First-principles data

| Formula | Space group | Functional | Remark | Formation energy [eV per atom] |
|---|---|---|---|---|
| Y2FePt3Si4 | P-4m2 | r2SCAN+rVV10 | - | -1.02 |
| FeMnPtAu5 | Pmm2 | optB88-vdW | doubtful: it includes the strain energy of another functional's geometry | 0.06 |
| AsGa10N8P | C222, orthorhombic | PET-MAD-S 1.6 (machine-learned potential) | - | -0.48 |
| Co4Hf5Nb | P4/mmm, tetragonal | GGA-PBEsol | - | -0.29 |
| B4CrMoNb4 | P4/m, tetragonal | GGA-PBEsol | - | -0.70 |
| BaBi4Br2O6 | I4/mmm, tetragonal | optB86b-vdW | doubtful: it includes the strain energy of another functional's geometry | -1.60 |
| TeTi2 | Cmcm, orthorhombic | GGA-PBEsol | - | -0.47 |
| BaNb6O16 | Amm2 | r²SCAN | - | -2.96 |